The reaction [C2H4S2]H* + MoCl5 → [C2H4S2]MoCl4* + HCl at a full inhibitor layer of 1,2-ethanedithiol (bound by ethanedithiol + NH2* → C2H5S2* + NH3; 3.4 per nm²), less one molecule per cell, on amorphous Si3N4 with 4.3 NH2 and 4.3 NH per nm² (1.16 nm² cell, gas at 10 Pa) was studied in transition-state theory on rev-vdW-DF2//r2SCAN+rVV10 (remark: not checked against measurements; its edge-sharing tetrahedra may be unusually reactive; one patch of a glass that a learned potential made; the reference layer relaxed to a lower form; the slab has a lower form; with estimated vibrations), where its log10 of the net rate per site in s⁻¹ at 250 °C, ignoring competing reactions equals 3.9, its log10 of the net rate per site in s⁻¹ at 400 °C, ignoring competing reactions equals 3.1 and its log10 of the net rate per site in s⁻¹ at 550 °C, ignoring competing reactions equals 2.5.
The reaction SnCl4 → SnCl3* + Cl* on amorphous SiO2 after drying, with exposed, strained Si and a free OH coverage of 1.4 per nm² (10 Pa gas pressure, 1.45 nm² cell) was studied in transition-state theory on rev-vdW-DF2//r2SCAN+rVV10 (remark: this method missed its lab check on sticking probabilities; an unconfirmed saddle; one patch of a glass that a learned potential made; the product can fall back, so it assumes a further step that takes 1 s; the slab has a lower form; with estimated vibrations), where its log10 of the net rate per site in s⁻¹ at 150 °C, ignoring competing reactions equals -2.1, its log10 of the net rate per site in s⁻¹ at 250 °C, ignoring competing reactions equals -4.2, its log10 of the net rate per site in s⁻¹ at 350 °C, ignoring competing reactions equals -5.6 and its log10 of the net rate per site in s⁻¹ at 450 °C, ignoring competing reactions equals -6.6.
Within transition-state theory on HSE06-D3(BJ)//r2SCAN+rVV10, the reaction O-H* + Mo(MeCp)(CO)2(NO) → O-Mo(CO)2(NO)* + MeCpH (Mo(MeCp)(CO)2(NO) = dicarbonyl(methylcyclopentadienyl)(nitrosyl)molybdenum) on amorphous Al2O3 with 7.2 OH per nm² (1.11 nm² cell, gas at 10 Pa) (remark: r2SCAN+rVV10 missed its lab check on sticking probabilities; a higher saddle may lie on the way; crowded by its periodic images; one patch of a glass that a learned potential made; the slab has a lower form; with estimated vibrations) is found to have a log10 of the net rate per site in s⁻¹ at 150 °C, ignoring competing reactions of -6.1, a log10 of the net rate per site in s⁻¹ at 250 °C, ignoring competing reactions of -4.5, a log10 of the net rate per site in s⁻¹ at 350 °C, ignoring competing reactions of -3.8 and a log10 of the net rate per site in s⁻¹ at 450 °C, ignoring competing reactions of -3.5.
Within transition-state theory on r2SCAN+rVV10, the reaction RuO4 → RuO3* + O* on bare Pt(111) (1.07 nm² cell, gas at 10 Pa) (remark: this method missed its lab check on sticking probabilities; a structure isn't fully relaxed; its electronic state is in doubt; the product can fall back, so it assumes a further step that takes 1 s) is found to have a log10 of the net rate per site in s⁻¹ at 150 °C, ignoring competing reactions of 0.0, a log10 of the net rate per site in s⁻¹ at 250 °C, ignoring competing reactions of -0.1, a log10 of the net rate per site in s⁻¹ at 350 °C, ignoring competing reactions of -0.1 and a log10 of the net rate per site in s⁻¹ at 450 °C, ignoring competing reactions of -0.2.
Within transition-state theory on rev-vdW-DF2//r2SCAN+rVV10, the reaction O-[C6H11]* + Ru(EtCp)2 → O-Ru(EtCp)* + [C6H11]EtCp (Ru(EtCp)2 = bis(ethylcyclopentadienyl)ruthenium) at a full inhibitor layer of 3-hexyne (bound by hexyne + H* → C6H11*; 3.0 per nm²), less one molecule per cell, on hydroxylated m-ZrO2(-111) slab carrying 4.5 bridging OH per nm² (10 Pa gas pressure, 1.33 nm² cell) (remark: not checked against measurements; from a constrained structure, not a true saddle; other bonds change too; the reference layer relaxed to a lower form; the separated products may be too high; with estimated vibrations) is found to have a log10 of the net rate per site in s⁻¹ at 150 °C, ignoring competing reactions of -33.7, a log10 of the net rate per site in s⁻¹ at 250 °C, ignoring competing reactions of -27.6 and a log10 of the net rate per site in s⁻¹ at 350 °C, ignoring competing reactions of -23.5.
Within transition-state theory on rev-vdW-DF2//r2SCAN+rVV10, the reaction Hf(NO3)4 → HfN4O12* (with its ring open) at a full inhibitor layer of acetylacetone (enol) (bound by Hacac → C5H7O2* + ½ H2; 2.7 per nm²), less one molecule per cell, on bare copper(111) (10 Pa gas pressure, 1.48 nm² cell) (remark: not checked against measurements; an upper limit; with estimated vibrations) is found to have a log10 of the net rate per site in s⁻¹ at 150 °C, ignoring competing reactions of 4.1, a log10 of the net rate per site in s⁻¹ at 250 °C, ignoring competing reactions of 4.0 and a log10 of the net rate per site in s⁻¹ at 350 °C, ignoring competing reactions of 4.0.
Within transition-state theory on r2SCAN+rVV10, the reaction Ru(EtCp)2 → C14H17Ru* + H* (by C-H scission, on the surface's metal atoms; Ru(EtCp)2 = bis(ethylcyclopentadienyl)ruthenium) at a full inhibitor layer of 1,2,4-triazole (bound by triazole → C2H2N3* + ½ H2; 5.6 per nm²) on bare TiN(100) surface (10 Pa gas pressure, 1.78 nm² cell) (remark: not checked against measurements; from a constrained structure, not a true saddle; the final products' energy is unknown; with estimated vibrations) is found to have a log10 of the net rate per site in s⁻¹ at 150 °C, ignoring competing reactions of -32.8, a log10 of the net rate per site in s⁻¹ at 250 °C, ignoring competing reactions of -26.7 and a log10 of the net rate per site in s⁻¹ at 350 °C, ignoring competing reactions of -22.5.
The reaction [C5H4N]* + Ru(tmm)(CO)3 → [C5H4N]Ru(tmm)(CO)2* + CO (Ru(tmm)(CO)3 = tricarbonyl(trimethylenemethane)ruthenium) at a full inhibitor layer of pyridine (bound by pyridine → C5H4N* + ½ H2; 4.7 per nm²) on bare tungsten(110) (10 Pa gas pressure, 1.48 nm² cell) was studied in transition-state theory on r2SCAN+rVV10 (remark: not checked against measurements; from a constrained structure, not a true saddle; other bonds change too; the final products' energy is unknown; with estimated vibrations), where its log10 of the net rate per site in s⁻¹ at 150 °C, ignoring competing reactions equals -31.3, its log10 of the net rate per site in s⁻¹ at 250 °C, ignoring competing reactions equals -25.9 and its log10 of the net rate per site in s⁻¹ at 350 °C, ignoring competing reactions equals -22.2.